Simulation summary

Compound; System; Theory; Remark; Result
ferroelectric LiNbO3; Fe_i defect; DFT (r2SCAN); the guest may have taken a host atom's site; "net atomic charge of Fe from Bader analysis, defect charge state +5 1.99 e; net atomic charge of Fe from Bader analysis, defect charge state +3 1.88 e; net atomic charge of Fe from Bader analysis, defect charge state +2 1.55 e; net atomic charge of Fe from Bader analysis, defect charge state +1 1.38 e"
ferroelectric orthorhombic HfO2; Fe_Hf defect; DFT (r2SCAN); this charge state isn't settled; net atomic charge of Fe from Bader analysis, defect charge state -4 0.61 e